tetragonal Mg2CdZnS4 (P4/mmm) by SevenNet-l3i5 (machine-learned potential) => enthalpy of formation -0.93 eV per atom
MgZnNF (P-6m2) by SevenNet-0 (machine-learned potential) (remark: without LO-TO splitting) => highest-frequency Γ mode without LO–TO splitting 415 cm-1
rhombohedral Co4GeSi3 (R3), at 12 GPa by DFT-PBEsol => cell volume per atom 10.4 Å^3/atom
tetragonal CaNdV2O5 (P4/mmm) by r2SCAN+rVV10 (remark: doubtful) => average DOS within approximately ±0.2 eV of the Fermi level 0.589 states/eV per atom